r2SCAN with semicore states predicts that an O atom (bonded to 3 Ga at 1.85 to 1.91 Å) in amorphous InGaZnO4 of low density (4.75 g/cm³) (defect-free, quenched sample 5) (remark: such values missed their lab check; a learned potential made the glass) has a C_Q(¹⁷O) of 2.53 MHz.